At the r²SCAN+rVV10 level, the etch step (*Ge)2(*GeH)Ge(SH) + HBr(g) → (*Ge)2(*GeH)GeBr + H2S(g) (HBr replacing SH) on Ge(100)-(2×1) surface with one SH and one H per dimer (all SH on the same side of the dimer row) (at the Ge coordinated before reaction to one S (2.27 Å) and three Ge (2.45, 2.46, 2.51 Å), the 2.27 Å bond breaking, 1.28 nm² cell) shows a Ge-Br distance at the transition state (a bond that the reaction forms) of 2.81 Å, a S-H distance at the transition state (a bond that the reaction forms) of 1.35 Å, a scissile Br–H bond length in the transition structure of 2.59 Å and a scissile Ge–S bond length in the transition structure of 2.56 Å. According to r²SCAN with semicore states, an O atom (bonded to 3 Ga at 1.80 to 1.91 Å) in amorphous In-Ga mixed oxide with a molar In-to-Ga ratio of 1:5 (defect-free, melt-quenched sample 5) (remark: such values missed their lab check; a learned potential made the glass) has a nuclear quadrupole coupling constant C_Q of ¹⁷O of 4.57 MHz. At the r²SCAN+rVV10 level, the reaction Si-H* + InCl3 → Si-InCl2* + HCl (ligand exchange on a hydrogen-ended surface) on Si(100)-(2×1), with one H on each dimer atom (1.18 nm² cell) (remark: other bonds change too) shows a change in outward dipole moment per cell from the initial surface to the transition state of -0.76 e Å, a Hirshfeld charge Q_Hirsh (reacting Si, TS) of 0.01 e, a Hirshfeld charge Q_Hirsh (reacting H, TS) of 0.00 e, a Hirshfeld charge Q_Hirsh (reacting In, TS) of 0.40 e, a Hirshfeld charge Q_Hirsh (reacting Cl, TS) of -0.10 e and an outward dipole moment change Δμ per cell after the reaction step, relative to the surface before it, excluding any gas-phase product of -0.54 e Å. According to r²SCAN+rVV10, a free-standing GeO₂(101) thin film (rutile, P42/mnm, 6 cation layers) (2×1 supercell, 2 HF adsorbed on each surface per 46 Å² cell) (remark: not checked against measurements) has a mean cation q_Bader (cation layer 1 from the surface, two-face average) of 2.55 e, a mean cation q_Bader (cation layer 2 from the surface, two-face average) of 2.59 e and a mean cation q_Bader (cation layer 3 from the surface, two-face average) of 2.59 e. According to LDA, wurtzite-type GaN with lithium substituted on 8.33% and tantalum on 8.33% of the cation sites (zero external stress, single Ga₄₀Li₄Ta₄N₄₈ SQS cell, concerted ferroelectric switching via layered hexagonal geometry) (remark: not checked against measurements) has a transition-state energy for polarization switching, relative to the initial polar state of 261.1 meV per formula unit, an end-point energy difference of the switching path (final minus initial) at fixed dopant arrangement of -6.8 meV per formula unit and a spontaneous polarization Ps (half the switched charge along c) of 124.6 μC/cm2. At the DD-PBE0 on HSE06 geometries level, C on Al's site next to Zr on Al's site in alpha-Al2O3 [R-3c] (charge +1, spin 1/2, about C3 symmetry, nucleus: C with 3 O at 1.39 Å, part of the defect and with the most spin) (remark: this charge is never the stable one) shows an A_iso(¹³C) of 505 MHz, a dipolar ¹³C hyperfine coupling constant T (A∥ = a_iso + 2T) of 77.0 MHz and a N↑ − N↓ in the atom's Voronoi cell of 0.685 electrons. According to r2SCAN, P4̅m2 InAlP₂ with Se at 6.8×10²⁰ cm⁻³ on 3.12% of P sites (non-SOC calculation, ordered alloy host at its undoped r2SCAN lattice constants, periodic neutral impurity array) (remark: not checked against measurements) has a free-electron count per dopant of 1. According to r²SCAN ΔSCF on r²SCAN+rVV10 geometries, a Ga atom (in C2H6GaO; bonded to O and C, and to 2 O of the surface) of the adsorbed product of the step O-GaEt2* + H2O → O-GaEt(OH)* + C2H6 (earlier: GaEt3 binds at O-H and loses Et as C2H6) on bixbyite (Ia-3) In₂O₃ with a hydroxylated (111) face carrying bridging OH at an areal density of 3.4 nm⁻² (adsorbate coverage of 0.56 per nm²) (remark: not checked against measurements; the product may have lower forms) has a Ga 2p3/2 core-level binding-energy shift relative to Ga bonded to 3 C in gaseous GaEt3 of -1.30 eV, an initial-state part of the Ga 2p3/2 shift (relative to Ga bonded to 3 C in gaseous GaEt3) of -0.74 eV and a final-state (screening) part of the Ga 2p3/2 shift (relative to Ga bonded to 3 C in gaseous GaEt3) of -0.56 eV. At the RPBE level, the Si→Mn substitution at the coincident-site-lattice interface of C54 TiSi₂(001) and Ru(0001) (0.79 nm² of interface per impurity atom, 1:3 surface cell coincidence, in-plane misorientation 29.9°, Ru slab strained by 2% and 1.4%, a axis shortest and c axis longest) (remark: the same calculation in r2SCAN missed its lab check; an idealized interface, with no sites tried inside the Ru; the conductor would break within itself first) shows a change in ideal work of separation per segregant atom, Rice-Wang thermodynamic model, segregant on the Ru fracture surface (negative if embrittling) of 0.19 eV. At the rev-vdW-DF2 on r²SCAN+rVV10 geometries level, the reaction Si-O + HBr → Si-Br + H-O of one molecule with one Si-O bond in Si₄O₅N₂ glass (attack at the Si of one SiO3N1 unit, 1.61 Å bond taken as typical, leaving O shared by 2 Si with a bridging angle of 149°) (remark: not checked against measurements; a learned potential made the glass) shows an energy of the molecular precursor state relative to the gas-phase molecule plus the empty glass of 1.49 eV. At the LDA on r²SCAN+rVV10 geometries level, the Mo/o-HfO₂/Mo stack in short circuit ((001)-oriented Pca2_1 film, (110)-oriented metal) (8 cation planes thick, bcc Mo strained to fit the film, abrupt single-domain model, polarization counted from cubic fluorite, with 1 O added for each outermost cation at its top interface, at the bottom electrode) (remark: the same calculation in r2SCAN+rVV10 missed its lab check; includes any change in the interface's bonding) shows a change in the interfacial barrier EC − EF on ferroelectric switching (P away from minus toward the electrode) of -0.43 eV. At the harmonic transition-state theory on optB88-vdW//rev-vdW-DF2 level, MoOCl₄* dissociation into MoCl₄* and O* on Si-terminated Mo₃Si(110) with 17.7 preadsorbed Mo atoms per nm² (supercell area of 1.35 nm²) (remark: the same calculation in rev-vdW-DF2 missed its lab check on clean surfaces' barriers; an adsorbed state may be short-lived; it may split as it lands; the saddle has no imaginary mode on a rigid slab; may be too fast, as any rise to the separated fragments isn't counted; a reactant or product has no intact minimum) shows a base-10 logarithm of the forward reaction rate constant in s⁻¹ at 200 °C of 10.8, a base-10 logarithm of the forward reaction rate constant in s⁻¹ at 300 °C of 11.1 and a base-10 logarithm of the forward reaction rate constant in s⁻¹ at 400 °C of 11.3. At the rev-vdW-DF2//r²SCAN+rVV10 level, the reaction O-SbI2* + H2O → O-SbI(OH)* + HI (co-reactant's ligand exchange; following O-H* + SbI3 → O-SbI2* + HI; the grafted Sb is bonded to one O of the surface) on α-cristobalite SiO₂(101) terminated by 4.9 non-geminal single silanol groups per nm² (1.63 nm² supercell) (remark: r2SCAN+rVV10 missed its lab check on barriers; a lower path may exist) shows a transition-state energy relative to the adsorbed state of 1.07 eV, a saddle-point energy relative to the separated reactants of 0.39 eV, an activation energy of the reverse reaction starting from the adsorbed products of 0.06 eV and an energetic span δE, max(Ej − Ei) with state j after state i, desorption included of 1.29 eV. According to rev-vdW-DF2, solid Pb(C9H16NS2)2 (C9H16NS2 has SMILES CCN(C(=S)[S-])C1CCCCC1) (molecular solid, space group: P1̄, formula units per primitive cell: 2) has a Pb-S bond length (avg.) of 2.827 Å, a smallest intermolecular S–H separation of 2.73 Å, a shortest intermolecular H···H distance of 2.09 Å, a shortest intermolecular S···S distance of 3.67 Å and a smallest intermolecular Pb–S separation of 3.43 Å. According to r²SCAN-D4//ωB97X-D3(BJ), gaseous NbF5(NHMe2) (name: (dimethylamine)pentafluoroniobium) (remark: not checked against measurements) has an ionisation energy (vertical) of 11.09 eV, an adiabatic ionization energy (cation is a weakly bound complex of fragments) of 8.81 eV, an adiabatic electron affinity EA_ad of 1.03 eV and a vertical detachment energy of the anion of 1.56 eV. At the HSE06 level, a defect pair of Si incorporated on the B sublattice and a B-site vacancy in cubic BAs [F4̄3m] (lowest-energy configuration for each charge state) (remark: the spin is unsure; not checked against measurements) shows a change in defect formation energy at -1.5% volumetric strain under hydrostatic deformation, charge state 0 of 150 meV, a change in defect formation energy at +1.5% volumetric strain under hydrostatic deformation, charge state 0 of -155 meV, a formation energy relative to the unstrained crystal at -2% biaxial strain in the (001) plane, most stable orientation, defect charge 0 of 66 meV, a formation energy relative to the unstrained crystal at +2% biaxial strain in the (001) plane, most stable orientation, defect charge 0 of -429 meV, a strain-induced shift in formation energy for the lowest-energy defect orientation, uniaxial stress along [110], -1% strain, q = 0 of 23 meV and a strain-induced shift in formation energy for the lowest-energy defect orientation, uniaxial stress along [110], +1% strain, q = 0 of -119 meV. According to RPBE on rescaled rev-vdW-DF2 geometries, outward hopping of N atoms at the Ti₅Si₃(0001) surface with Si/Ti termination (from the preferred subsurface site in the top 2.15 Å to the preferred adsorption site, at 2.1 N atoms per nm²) (remark: not checked against measurements) has a ZPE-uncorrected overall barrier of 1.97 eV. According to harmonic transition-state theory on r²SCAN+rVV10//rev-vdW-DF2, the dissociation of Al(C₂H₅)₃* into Al(C₂H₅)₂* and C₂H₅* on the Al-terminated Al₃Ti(110) slab precovered by C₂H₅ at 5.0 per nm² (supercell area of 1.4 nm²) (remark: the same calculation in rev-vdW-DF2 missed its lab check on clean surfaces' barriers; it may split as it lands; the layer rearranges into a higher form than its reference, and a lower one may exist; may be too fast, as any rise to the separated fragments isn't counted; further bonds break past the saddle) has a base-10 logarithm of the forward reaction rate constant in s⁻¹ at 200 °C of -1.2, a base-10 logarithm of the forward reaction rate constant in s⁻¹ at 300 °C of 0.5 and a base-10 logarithm of the forward reaction rate constant in s⁻¹ at 400 °C of 1.7. According to PBEsol (partly with r²SCAN force constants) + T-matrix, interstitial C in wurtzite ZnO [P63mc] (charge +1, 1 unpaired electron) (remark: not checked against measurements; the defect's scattering is probably a little low; a charged defect's resonance can depend on the cell's size; leaves out scattering by the defect's spin or reorientation; from a small supercell, whose images affect the defect strongly; rough, as an atom is too loosely held to be harmonic) has a lowest resonance frequency of phonon scattering from scattering phase shifts, sharp and broad resonances alike of 2.2 THz. At the rev-vdW-DF2 level, SiH3N(CH3)2 adsorbed on Si-terminated PtSi(011) (axes b < a < c) precovered with 3.8 N(CH3)2 per nm² (supercell area of 1.58 nm²) (remark: this method missed its lab check on clean surfaces) shows an adsorption energy (negative values indicate binding) of -0.41 eV and a shift in adsorption energy vs. the clean surface (positive if weaker) of 0.98 eV. According to r2SCAN, InAs [F-43m] (under a constant hydrostatic pressure of 8 GPa, in shear on (111) along [11-2], other stresses relaxed, stress and strain counted from the hydrostatic state) has a ΔH_strain at 21% shear strain of 50.7 meV atom⁻¹, a ΔH_strain at 24.5% shear strain of 64.4 meV atom⁻¹, a ΔH_strain at 26.2% shear strain of 71.4 meV atom⁻¹, a ΔH_strain at 28% shear strain of 78.3 meV atom⁻¹ and a ΔH_strain at 31.5% shear strain of 92.1 meV atom⁻¹. At the LAK on r²SCAN geometries level, an O atom (bonded to 2 In and 1 Zn; 3.67 Å from the defect) at interstitial H (charge -1; as H on metal; nearest metals Zn at 1.7 Å, In at 1.9 Å, Zn at 2.9 Å, Zn at 3.4 Å and Ga at 3.5 Å) in a-InGaZnO (In:Ga:Zn = 2:1:3) (remark: such values missed their lab check; a learned potential made the glass; usually not the lowest form at this charge; includes a lasting rearrangement of the glass) shows a nuclear quadrupole coupling constant C_Q of ¹⁷O of -4.81 MHz. According to r²SCAN on r²SCAN+rVV10 geometries, a surface N atom (bonded to 3 Si; 2.0 Å below the adsorbate-free surface's top heavy atom) beside reacted GaMe3 (split into CH3Ga (on N) and 2 × CH3 (on Si)) on bare β-Si₃N₄ (101̄0) surface (adsorbate coverage of 0.76 per nm²) (remark: other products may be lower) has a N Bader charge (ground state) of -2.31 e and a Bader charge of N with the core hole (hole charge included) of -1.73 e. According to r²SCAN+rVV10, a gain peak (mostly the antisymmetric deformation of CH3 bonded to N; the lower in wavenumber of 2 such) in the infrared difference spectrum (after less before, reacting groups only, field normal to the surface, 20 cm-1 line width) of the step Si-H* + Hf(NMe2)4 → Si-Hf(NMe2)3* + HNMe2 on H-passivated 4H-SiC(0001) with one H per top-layer Si atom (1.0 nm² surface cell) (remark: not checked against measurements; the product may have lower forms) has an increase in IIR per cell, reported as one line of the same peak amplitude of 18 km/mol.